LaSi₂ (I4₁/amd), lanthanum-on-silicon antisite | r²SCAN | relaxation volume (96-site supercell) 24.6 Å³ | Bader charge of the antisite La atom 0.77 e
Mo (Im-3m), Mg on Mo's site next to a vacancy of Mo, in the lowest form on its migration path | PBEsol (remark: a rival form or path lies close; this method missed its lab check) | relaxation volume -4.5 Å³
4H-SiC (P63mc), interstitial Rh, in its lowest form at each charge | r²SCAN (remark: not checked against measurements) | relaxation volume (charge 0) 18.5 Å³ | slope of the formation energy with tensile biaxial strain in the (001) plane (charge 0) -515 meV/% | slope of the formation energy with tensile strain under uniaxial stress along [100] (charge 0, minimum over orientations) -227 meV/% | slope of the formation energy with tensile strain under uniaxial stress along [100] (charge 0, maximum over orientations) -164 meV/%
diamond cubic Si, substitutional scandium dopant, ground-state structure at each charge state q | r²SCAN | relaxation volume (charge -1, Fermi level at the valence band top) 14.8 Å³ | relaxation volume (charge -1, Fermi level at the conduction band bottom) 17.6 Å³ | slope of the formation energy with tensile biaxial strain in the (001) plane (charge -1, Fermi level at the valence band top) -113 meV/% | slope of the formation energy with tensile strain under uniaxial stress along [110] (charge -1, Fermi level at the valence band top) -53 meV/%
InGaZnO₄ (P2/m), hydrogen-zinc pair (Hᵢ–Zn_Ga), cation-ordered supercell, global-minimum configuration found per charge state | HSEsol (remark: not checked against measurements) | relaxation volume (charge 0) 6.2 Å³ | slope of the formation energy with tensile biaxial strain in the (001) plane (charge 0) -3 meV/% | slope of the formation energy with tensile strain under uniaxial stress along [100] (charge 0) -6 meV/%
Pt (Fm3̄m), H trapped at a vacancy, nearest neighbors of H: 3 Pt | r²SCAN (remark: run without spin, though r2SCAN would give the crystal moments; rough, from a coarse k-mesh) | relaxation volume -3.9 Å³
sinoite (Si₂N₂O), oxygen divacancy (v_O–v_O), ground-state structure at each charge state q | HSE06 (remark: not checked against measurements) | relaxation volume (charge +2, Fermi level at the valence band top) -6.1 Å³ | relaxation volume (charge +2, Fermi level at the conduction band bottom) 12.4 Å³ | slope of the formation energy with tensile biaxial strain in the (001) plane (charge +2, Fermi level at the valence band top) 200 meV/% | slope of the formation energy with tensile strain under uniaxial stress along [100] (charge +2, Fermi level at the valence band top) 230 meV/%
hcp Co, helium in an interstitial position, in the most stable geometry along its diffusion pathway | PBEsol (remark: a rival form or path lies close; the same calculation in RPBE missed its lab check) | relaxation volume 6.1 Å³
zinc-blende SiGe, helium in an interstitial position, chemically ordered alloy, most stable configuration on the diffusion path | r²SCAN (remark: a rival form or path lies close; not checked against measurements) | relaxation volume (charge 0) 4.4 Å³
Al₃Ta (I4/mmm), tantalum-on-aluminum antisite, Al 4d site, D0_22 structure | r²SCAN | relaxation volume (256-site supercell) 7.3 Å³ | distance from the defect atom to the nearest Al atom 2.77 Å
α-GaN, substitutional calcium impurity at the gallium site, ground-state structure at each charge state q | HSEsol (remark: not checked against measurements) | relaxation volume (charge 0) 10.8 Å³ | slope of the formation energy with tensile biaxial strain in the (001) plane (charge 0) -243 meV/% | slope of the formation energy with tensile strain under uniaxial stress along [100] (charge 0, minimum over orientations) -84 meV/% | slope of the formation energy with tensile strain under uniaxial stress along [100] (charge 0, maximum over orientations) -80 meV/%
alpha-Al2O3 (R-3c), Ge on Al's site next to interstitial H, in its lowest form at each charge | r²SCAN (remark: not checked against measurements) | relaxation volume (charge -1, Fermi level at the valence band top) 12.4 Å³ | relaxation volume (charge -1, Fermi level at the conduction band bottom) 4.4 Å³